Computed values

Task: estimate the r2SCAN meta-GGA result for an O atom (bonded to 2 In, 1 Ga and 1 Zn; 3.83 Å from the defect) at interstitial H (charge -1; as a hydroxyl; nearest metals Zn at 2.3 Å, Ga at 2.3 Å, Ga at 2.5 Å, Ga at 2.6 Å and Zn at 2.9 Å) in a-InGaZnO4 (remark: not checked against measurements; a learned potential made the glass; it may ionize in a larger cell; metals trap two of the electrons, and in HSE06 such forms are almost never as stable as charge +1; without the cell's charged background, about 0.2 eV higher per unit of positive charge; with the core hole its sign may differ).
Answer: initial-state O 1s binding-energy shift (relative to its element's mean in the defect-free film) -0.26 eV and initial-state O 1s binding-energy shift (relative to the same atom without the defect) 0.05 eV